DFT results

compound	symmetry	method	remark	formation enthalpy [eV/atom]
Sc3Ru2Rh	P-3m1	optB88-vdW	doubtful: it includes the strain energy of another functional's geometry	-0.80
orthorhombic GaLuO3	Imma	MACE-MPA-0 (machine-learned potential)	-	-2.83
tetragonal AuSr2LiO4	P4/mmm	optB86b-vdW	-	-2.11
rhombohedral AuCs2Cl	R-3m	HSE06	-	-1.16
tetragonal HfBaN2	I-42d	optB86b-vdW	-	-1.49
tetragonal Pt2Nb2Ca	I4/mmm	r2SCAN	-	-0.46
monoclinic Cd4Mg2S3Se3	Cm	r2SCAN	-	-0.97
tetragonal Ti2Ba3Se6	I4/mmm	MS-B86bl	doubtful: it includes the strain energy of another functional's geometry	-1.59